Simulation summary

Cd5TeSe4 in P3m1, B(i) defect by r2SCAN+rVV10 => V(host + one B atom) − V(host) -7.8 Å³, B-induced change in net cell magnetic moment (one atom added) 0.00 μB
Mn16PtCr7O32 in P-1 by HSE06 => calculated energy gap 1.88 eV
sinhalite (MgAlBO4), (211) face by r2SCAN => E_surf 1.65 J/m²
Mg2Ag5Ga3 in P4/mmm, (110) surface by r2SCAN => E_surf 0.63 J/m²
RbNbO(AsO4)Cl in P4/nmm by HSE06 => calculated energy gap 4.73 eV
Mn3V2O8 in Cmce by r2SCAN+U (on a learned potential's structures, which DFT didn't relax again where its forces were small, with any size correction from that potential's own relaxations) => interstitial Cu migration barrier along the lowest-energy path 0.566 eV
IrV3O9 in C2/c by r2SCAN => average volume per atom 15.4 Å³ per atom
ErMn2O5 in Pbam by HSE06 => mass per unit volume 6.95 g/cc, energy relative to competing phases -47 meV/atom [experiment: density = 6.81 g/cm³ (X-ray)]
TiAsH in P-6m2 by r2SCAN+rVV10 => compression modulus 145 GPa
ZnSbO3 in R3 by HSE06 => calculated lowest direct bandgap 2.98 eV
Sc5Se6 in C2/m by r2SCAN => elongation of the Wulff shape 1, equilibrium morphology flatness 1, dominant facet family's share of the equilibrium crystal shape (ECS) area 67 %, mean specific surface energy of the Wulff polyhedron 0.498 J/m², E_form (5 nm NP) -1.840 eV/atom, degree of sphericity of the equilibrium crystal habit 0.81
Ce2Mg2Zn15 in R-3m by r2SCAN => maximum on-site magnetic moment 0.96 μB, spontaneous magnetization 0.00 T, spin polarization ratio at the Fermi energy (absolute value) 0.00 %, energy of the lowest non-ferromagnetic order relative to the ferromagnetic state -15 meV per magnetic atom
Ag2ZnSnSe2S2 in P1 by HSE06 => calculated lowest direct bandgap 1.33 eV, calculated SOC-corrected band gap 1.31 eV
Sc3TiO6(111) surface in Ia-3 by r2SCAN+rVV10 => ionization potential (IP) 2.75 eV
orthorhombic PdSi(011) surface by r2SCAN => Ead of H using r²SCAN -0.66 eV
ScNb4C4 in I4/m, (310) surface by r2SCAN => WF 3.62 eV